compound	case	functional	remark	result
atomic O adsorbed on Ru(10-15) precovered with 8.9 O per nm²	1.35 nm² cell	rev-vdW-DF2	this method missed its lab check on clean surfaces; the layer rearranges into a higher form than its reference, and a lower one may exist; the search may have missed a lower arrangement of the layer	formation energy (reference species: H<sub>2</sub>O(g), H<sub>2</sub>(g)) 0.57 eV; change in adsorption energy relative to the clean surface (positive = weaker binding) 1.35 eV
polar Pca2₁ phase of HfO<sub>2</sub> with 12.5 cat.% Y and 12.5 cat.% Ta	zero external stress, single Hf<sub>24</sub>Y<sub>4</sub>Ta<sub>4</sub>O<sub>64</sub> SQS cell, concerted ferroelectric switching via tetragonal geometry	LDA	the same calculation in r2SCAN+rVV10 missed its lab check; real films switch at far lower fields	intrinsic coercive field from max. dE/dP along the path, forward switching 13.5 MV/cm; ideal coercive field from the steepest point of the switching energy profile, backward 14.8 MV/cm
amorphous InGaZnO4 of low density (5.24 g/cm³)	Ga atom (neighbours O at 1.81, 1.85, 1.86 and 1.87 Å; nearest metal Zn at 2.99 Å; 2.36 Å from the defect) at interstitial H (charge +1; as a hydroxyl; nearest metals Ga at 2.4 Å, Zn at 2.4 Å, In at 3.1 Å, Ga at 3.3 Å and Ga at 3.3 Å)	r2SCAN ΔSCF	not checked against measurements; a learned potential made the glass; without the cell's charged background, about 0.2 eV higher per unit of positive charge	gallium 2p core-level binding energy minus its mean value in the film without defects -0.03 eV
C<sub>2</sub>H<sub>4</sub>* ⟶ CH<sub>2</sub>CH* + H* dissociation on the mixed Ru/Si-terminated (110) facet of RuSi (CsCl type)	-	harmonic transition-state theory on RPBE//rev-vdW-DF2	-	log10 of the forward rate coefficient in s⁻¹ at 200 °C 2.9; log10 of the forward rate coefficient in s⁻¹ at 300 °C 4.5; log10 of the forward rate coefficient in s⁻¹ at 400 °C 5.7; 300 °C reverse rate constant per site at unit coverages, log10(k/s⁻¹) 8.7; log10 of the reactive sticking coefficient at 300 °C -9.9
bare Mo(110) slab	I atom (bonded to Hf, and to Mo of the surface) of intact adsorbed HfI4, adsorbed at a surface density of 0.89 × 10¹⁴ per cm²	PBEsol ΔSCF on r2SCAN+rVV10 geometries	not checked against measurements; partly dissociated, with a bond stretched by over 18%	I 3d5/2 core-electron binding energy shift (ΔCEBE) relative to I bound to Hf in an isolated HfI<sub>4</sub> molecule once the adsorbate-free substrate's work function is added -1.58 eV
SiO<sub>2</sub>(101) (α-cristobalite, 4.9 single silanols/nm²)	band of the antisymmetric C-H stretch of CH3 bonded to N (the lower in wavenumber of 2 such; 3 modes per cell) at the reacting site after the step O-Hf(C5H5)(NMe2)2* → O-HfH(C5H5)(NMe2)* + MeN=CH2 (earlier: HfCp(NMe2)3 binds at O-H and loses NMe2 as HNMe2), lateral cell size 1.6 nm²	r2SCAN+rVV10	not checked against measurements; the product may have lower forms	infrared intensity I<sub>⊥</sub> (per cell, field perpendicular to the surface plane) 4.2 km/mol
Cu(111) (clean surface)	reaction MoF6 → MoF5* + F*, lateral cell area: 0.88 nm²	rev-vdW-DF2//r2SCAN+rVV10	not checked against measurements	reaction energy from the separated reactants to the adsorbed products 0.27 eV
aminated monoclinic HfO2(001), with 3.8 bridging NH2 and 3.8 bridging OH per nm²	etch step *Hf + *NH2 + HI(g) → *Hf-I + NH3(g) (HI turning NH2 into NH3), 1.06 nm² cell	ωB97M-V//r2SCAN+rVV10	not checked against measurements; a better way to the gas may need less; no saddle was found; the surface is metastable, as it has a lower form	highest overall barrier between any state and a later state, with the desorption step counted 1.26 eV
Si (silicon)	Fe<sub>i</sub>, ground-state configuration in each charge state	r2SCAN	-	relaxation volume for q = +1, E<sub>F</sub> at the VBM 3.8 Å^3; relaxation volume of the defect with charge +1, electron chemical potential at the CBM 0.9 Å^3; dΔE_f/dε for (001) in-plane biaxial strain (positive in tension), q = +1, ε<sub>F</sub> = 0 at the VBM -29 meV/%; dE_f/dε for uniaxial stress ∥ [110] (ε > 0 in tension, q = +1, E<sub>F</sub> = E<sub>VBM</sub>, min. over orientations) -16 meV/%; formation energy change per unit tensile strain under [110] uniaxial stress, highest value over orientations, q = +1, E<sub>F</sub> at the valence band maximum -11 meV/%
[Co(CH<sub>2</sub>N<sub>5</sub>)<sub>2</sub>(H<sub>2</sub>O)<sub>4</sub>](aq)	octahedral, quartet, ligand bound by 2 ring N; ligand, in any protonation state: 5-aminotetrazolate	ωB97M-V/SMD//B3LYP-D4 with no outer waters	-	intrinsic atomic orbital (IAO) charge of the Co atom 1.39 e; mean intrinsic atomic orbital charge per 5-aminotetrazolate ligand -0.78 e; mean IAO partial charge on the H₂O ligands 0.04 e; IAO partial charge of the most positively charged hydrogen atom 0.429 e; integrated spin density on Co 2.78
Au (gold)	-	LAK	not checked against measurements	spin-summed Fermi surface area 35.9 Å⁻²; v<sub>F</sub> (Fermi-surface average) 15.0 ×10⁵ m/s; DOS at E<sub>F</sub> 0.261 states/(eV atom)
HNMe2 adsorbed on β-Si3N4(0001) with 6.0 NH2 and 6.0 NH per nm²	molecular adsorbate, areal density 0.67 nm⁻²	r2SCAN+rVV10	-	adsorption-induced deformation energy of the surface 0.12 eV; adsorbate deformation energy 0.00 eV; E<sub>int</sub> between the deformed adsorbate and surface -0.53 eV; dispersion component of the adsorption energy from the nonlocal correlation functional -0.20 eV